First-principles data

Crystal & Case & Method & Remark & q at E$_F$ of the electrode [e] & Change in the electrode's Bader electron count caused by the defect & net atomic charge of F from Bader analysis [e] \\
\hline
F interstitial in a TiN(001)/monoclinic HfO$_2$(010)/TiN(001) stack containing 3.7 additional O per nm² & in HfO$_2$ (monoclinic), d = 10.7 Å from the outer electrode plane at interface 1, 9.4x10^13 cm^-2 & LAK & one site in one model & -1 & -0.46 & -0.82 \\